{"compound": "CaMg4Pd2", "space_group": "P42/mnm", "system": "Sn substituting for Mg, 1 in 16", "method": "DFT (r2SCAN)", "a [Å]": 8.131, "cell parameter along the c axis [Å]": 4.451, "⟨d⟩ from the doped site to its 9 NNs [Å]": 2.926, "change in cell volume per atom [%]": 0.000}
{"compound": "V₇Cr", "space_group": "I4/mmm", "method": "DFT (r2SCAN)", "a [Å]": 4.186, "cell parameter along the c axis [Å]": 11.86}
{"compound": "Ta₄ZnC₂P", "space_group": "P6̄m2", "system": "gallium incorporated on the zinc sublattice (Ga(Zn)), site fraction 1/4", "method": "DFT (r2SCAN)", "a [Å]": 3.215, "cell parameter along the c axis [Å]": 12.43, "⟨d⟩ from the doped site to its 6 NNs [Å]": 2.824, "change in cell volume per atom [%]": -0.078}
{"compound": "MgMoPt6", "space_group": "P4/mmm", "system": "In substituting for Mg, 1 in 4", "method": "DFT (r2SCAN)", "a [Å]": 3.939, "cell parameter along the c axis [Å]": 7.912, "⟨d⟩ from the doped site to its 12 NNs [Å]": 2.841, "change in cell volume per atom [%]": 0.882}
{"compound": "Au₄InSn₂", "space_group": "Pbam", "method": "DFT (r2SCAN)", "a [Å]": 7.654, "lattice constant b [Å]": 10.32, "cell parameter along the c axis [Å]": 4.039}
{"compound": "Ba₂Pd₄AuGe₃", "space_group": "P4̄m2", "system": "zinc incorporated on the gold sublattice (Zn(Au)), site fraction 1/4", "method": "DFT (r2SCAN)", "a [Å]": 4.563, "cell parameter along the c axis [Å]": 10.24, "⟨d⟩ from the doped site to its 4 NNs [Å]": 2.561, "change in cell volume per atom [%]": -0.521}
{"compound": "wurtzite GaAs", "system": "nickel incorporated on the gallium sublattice (Ni(Ga)), site fraction 1/18", "method": "DFT (r2SCAN)", "a [Å]": 3.981, "cell parameter along the c axis [Å]": 6.560, "⟨d⟩ from the doped site to its 4 NNs [Å]": 2.333, "change in cell volume per atom [%]": -0.988}
{"compound": "V2MoFe", "space_group": "P4/mmm", "system": "Cu substituting for Fe, 1 in 8", "method": "DFT (r2SCAN)", "a [Å]": 4.173, "cell parameter along the c axis [Å]": 2.986, "⟨d⟩ from the doped site to its 8 NNs [Å]": 2.602, "change in cell volume per atom [%]": 0.533}
{"compound": "Li2AgAsS4", "space_group": "I-42m", "method": "hybrid DFT (HSE06)", "a [Å]": 5.672, "cell parameter along the c axis [Å]": 10.44, "volumetric mass density [g/cm3]": 3.212, "mean NN distance [Å]": 2.289, "min. internuclear distance [Å]": 2.176}
{"compound": "Zr₃SnTe₈", "space_group": "P6₃mc", "method": "DFT (r2SCAN)", "a [Å]": 8.229, "cell parameter along the c axis [Å]": 13.68}
{"compound": "SnSe2", "system": "Bi substituting for Se in a sheet, 1 in 24", "method": "DFT (r2SCAN)", "a [Å]": 3.843, "thickness between the outermost atoms [Å]": 3.575, "⟨d⟩ from the doped site to its 3 NNs [Å]": 2.984, "ΔA_atom/A_atom [%]": 0.377}
{"compound": "GdCo₃Ga₂", "space_group": "P6/mmm", "method": "DFT (PBEsol)", "remark": "doubtful", "a [Å]": 8.862, "cell parameter along the c axis [Å]": 3.785}
{"compound": "Zr₂O", "space_group": "P3̄1m", "method": "DFT (r2SCAN)", "a [Å]": 5.629, "cell parameter along the c axis [Å]": 5.211}
{"compound": "In₂Ga₄Te₅Se", "system": "arsenic incorporated on the tellurium sublattice (As(Te)) (site 3 of 5) in a sheet, site fraction 1/15", "method": "DFT (r2SCAN)", "a [Å]": 4.129, "lattice constant b [Å]": 23.85, "thickness between the outermost atoms [Å]": 5.443, "⟨d⟩ from the doped site to its 3 NNs [Å]": 2.619, "ΔA_atom/A_atom [%]": -1.414}
{"compound": "Cd₂SSe", "space_group": "Pmm2", "system": "tellurium incorporated on the sulfur sublattice (Te(S)) (site 2 of 2), site fraction 1/6", "method": "DFT (r2SCAN)", "a [Å]": 4.291, "lattice constant b [Å]": 12.88, "cell parameter along the c axis [Å]": 6.056, "⟨d⟩ from the doped site to its 4 NNs [Å]": 2.789, "change in cell volume per atom [%]": 2.859}
{"compound": "GeS₂", "space_group": "I4̄2d", "system": "titanium incorporated on the germanium sublattice (Ti(Ge)), site fraction 1/10", "method": "hybrid DFT (HSE06)", "a [Å]": 5.734, "cell parameter along the c axis [Å]": 9.094, "⟨d⟩ from the doped site to its 4 NNs [Å]": 2.267, "change in cell volume per atom [%]": 0.994}